Computed values

compound & space group & theory & result \\
\hline
TaW$_2$Mo & Imm2, No. 44 & r2SCAN & principal EFG component V$_{zz}$ at the Ta site 2.97 ×10²¹ V/m²; η$_Q$(Ta) 0.40; size of the Ta NMR quadrupolar coupling C$_Q$ 228 MHz; highest-frequency Ta NQR line 48.0 MHz; principal EFG component V$_{zz}$ at the Mo site -1.33 ×10²¹ V/m²; η$_Q$(Mo) 0.38 \\
FrSr2AtO6 & R3 & r2SCAN & principal EFG component V$_{zz}$ at the Fr site 33.9 ×10²¹ V/m²; η$_Q$(Fr) 0.00; principal EFG component V$_{zz}$ at the At site -0.013 ×10²¹ V/m²; η$_Q$(At) 0.00 \\
Gd$_3$Rh$_2$Cd$_3$ & P-62m, No. 189 & r2SCAN & principal EFG component V$_{zz}$ at the Cd site 8.62 ×10²¹ V/m²; η$_Q$(Cd) 0.55 \\
BiInSe$_3$ & Pnma, No. 62 & r²SCAN+rVV10 & principal EFG component V$_{zz}$ at the Bi site -22.4 ×10²¹ V/m²; η$_Q$(Bi) 0.42; size of the Bi NMR quadrupolar coupling C$_Q$ 228 MHz; highest-frequency Bi NQR line 37.5 MHz; principal EFG component V$_{zz}$ at the In site -7.07 ×10²¹ V/m²; η$_Q$(In) 0.66 \\
Ti6CrRh5 & Cmmm & r2SCAN & principal EFG component V$_{zz}$ at the Cr site 0.38 ×10²¹ V/m²; η$_Q$(Cr) 0.86; size of the Cr NMR quadrupolar coupling C$_Q$ 1.38 MHz; highest-frequency Cr NQR line 0.771 MHz \\
La$_3$Pd$_2$Ge$_4$ & C2/m, No. 12 & r2SCAN & principal EFG component V$_{zz}$ at the Pd site 11.5 ×10²¹ V/m²; η$_Q$(Pd) 0.07; size of the Pd NMR quadrupolar coupling C$_Q$ 184 MHz; highest-frequency Pd NQR line 55.0 MHz \\
Rh$_5$Si$_2$B & Pbam, No. 55 & r2SCAN & principal EFG component V$_{zz}$ at the Si site 2.69 ×10²¹ V/m²; η$_Q$(Si) 0.17; principal EFG component V$_{zz}$ at the B site 1.02 ×10²¹ V/m²; η$_Q$(B) 0.87; size of the B NMR quadrupolar coupling C$_Q$ 0.997 MHz; highest-frequency B NQR line 0.558 MHz \\
Hf$_4$PdZn$_3$ & P4/mmm, No. 123 & r2SCAN & principal EFG component V$_{zz}$ at the Pd site -6.19 ×10²¹ V/m²; η$_Q$(Pd) 0.00; size of the Pd NMR quadrupolar coupling C$_Q$ 98.8 MHz; highest-frequency Pd NQR line 29.7 MHz \\
PbP$_2$O$_7$ & P2$_1$, No. 4 & r2SCAN & principal EFG component V$_{zz}$ at the Pb site 7.81 ×10²¹ V/m²; η$_Q$(Pb) 0.42 \\
Mg3Pd6Zn & P21/m & r2SCAN & principal EFG component V$_{zz}$ at the Zn site -1.18 ×10²¹ V/m²; η$_Q$(Zn) 0.54; size of the Zn NMR quadrupolar coupling C$_Q$ 3.48 MHz; highest-frequency Zn NQR line 0.994 MHz \\
C$_{13}$H$_{21}$NO$_2$S$_2$ & P2$_1$, No. 4 & r²SCAN+rVV10 & principal EFG component V$_{zz}$ at the N site -10.6 ×10²¹ V/m²; η$_Q$(N) 0.30; size of the N NMR quadrupolar coupling C$_Q$ 5.23 MHz; highest-frequency N NQR line 4.32 MHz \\
LuCu$_3$Al$_2$ & Cmmm, No. 65 & r2SCAN & principal EFG component V$_{zz}$ at the Lu site 9.53 ×10²¹ V/m²; η$_Q$(Lu) 0.27; size of the Lu NMR quadrupolar coupling C$_Q$ 804 MHz; highest-frequency Lu NQR line 171 MHz; principal EFG component V$_{zz}$ at the Al site 0.88 ×10²¹ V/m²; η$_Q$(Al) 0.14 \\
Ag3SiF7 & Cm & r2SCAN & principal EFG component V$_{zz}$ at the Si site 0.39 ×10²¹ V/m²; η$_Q$(Si) 0.45 \\
MgGe$_2$ & R-3m, No. 166 & r2SCAN & principal EFG component V$_{zz}$ at the Mg site -0.59 ×10²¹ V/m²; η$_Q$(Mg) 0.00; size of the Mg NMR quadrupolar coupling C$_Q$ 2.82 MHz; highest-frequency Mg NQR line 0.846 MHz; principal EFG component V$_{zz}$ at the Ge site -3.51 ×10²¹ V/m²; η$_Q$(Ge) 0.00 \\
ordered W$_{0.5}$Mo$_{0.5}$TeSe & P-3m1, No. 164 & r²SCAN+rVV10 & principal EFG component V$_{zz}$ at the W site -20.3 ×10²¹ V/m²; η$_Q$(W) 0.00; principal EFG component V$_{zz}$ at the Mo site -4.41 ×10²¹ V/m²; η$_Q$(Mo) 0.00; size of the Mo NMR quadrupolar coupling C$_Q$ 2.35 MHz; highest-frequency Mo NQR line 0.705 MHz \\
Ba$_4$HfO$_6$ & R-3c, No. 167 & r2SCAN & principal EFG component V$_{zz}$ at the Hf site -0.49 ×10²¹ V/m²; η$_Q$(Hf) 0.00; size of the Hf NMR quadrupolar coupling C$_Q$ 39.7 MHz; highest-frequency Hf NQR line 8.50 MHz; principal EFG component V$_{zz}$ at the O site -1.06 ×10²¹ V/m²; η$_Q$(O) 0.71 \\
Y$_{12}$Co$_6$Pd & Im-3, No. 204 & r2SCAN & principal EFG component V$_{zz}$ at the Y site -4.95 ×10²¹ V/m²; η$_Q$(Y) 0.12; principal EFG component V$_{zz}$ at the Co site 5.38 ×10²¹ V/m²; η$_Q$(Co) 0.63; size of the Co NMR quadrupolar coupling C$_Q$ 54.6 MHz; highest-frequency Co NQR line 11.2 MHz \\
K2Zr6O13 & C2/m & r2SCAN & principal EFG component V$_{zz}$ at the K site 2.19 ×10²¹ V/m²; η$_Q$(K) 0.67; size of the K NMR quadrupolar coupling C$_Q$ 3.20 MHz; highest-frequency K NQR line 1.72 MHz \\
C$_{12}$H$_{14}$ClN$_5$O$_2$S & P-1, No. 2 & r²SCAN+rVV10 & principal EFG component V$_{zz}$ at the S site 22.0 ×10²¹ V/m²; η$_Q$(S) 0.54; size of the S NMR quadrupolar coupling C$_Q$ 36.8 MHz; highest-frequency S NQR line 19.3 MHz; principal EFG component V$_{zz}$ at the Cl site 34.1 ×10²¹ V/m²; η$_Q$(Cl) 0.06 \\
Mg$_5$In$_2$Sn & Immm, No. 71 & r2SCAN & principal EFG component V$_{zz}$ at the Sn site 8.56 ×10²¹ V/m²; η$_Q$(Sn) 0.09 \\
Ca$_2$Rh$_4$GeAs$_3$ & P-4m2, No. 115 & r2SCAN & principal EFG component V$_{zz}$ at the Ca site 0.69 ×10²¹ V/m²; η$_Q$(Ca) 0.84; size of the Ca NMR quadrupolar coupling C$_Q$ 0.684 MHz; highest-frequency Ca NQR line 0.135 MHz; principal EFG component V$_{zz}$ at the Ge site -10.3 ×10²¹ V/m²; η$_Q$(Ge) 0.00 \\
FeNi$_5$Al$_4$ & P4/mmm, No. 123 & r2SCAN & principal EFG component V$_{zz}$ at the Fe site -1.04 ×10²¹ V/m²; η$_Q$(Fe) 0.00 \\
CeBr$_2$Cl$_2$ & P2/c, No. 13 & r²SCAN+rVV10 & principal EFG component V$_{zz}$ at the Cl site -4.60 ×10²¹ V/m²; η$_Q$(Cl) 0.49; size of the Cl NMR quadrupolar coupling C$_Q$ 9.09 MHz; highest-frequency Cl NQR line 4.73 MHz \\
TiVMo$_{14}$ & Cmmm, No. 65 & r2SCAN & principal EFG component V$_{zz}$ at the Ti site -0.40 ×10²¹ V/m²; η$_Q$(Ti) 0.71; size of the Ti NMR quadrupolar coupling C$_Q$ 2.41 MHz; highest-frequency Ti NQR line 0.489 MHz; principal EFG component V$_{zz}$ at the V site 0.43 ×10²¹ V/m²; η$_Q$(V) 0.87 \\